First-principles data

With r2SCAN, we obtain for ordered Zn<sub>0.5</sub>Cd<sub>0.5</sub>Se (No. 156) an average electron effective mass of 0.10 m0.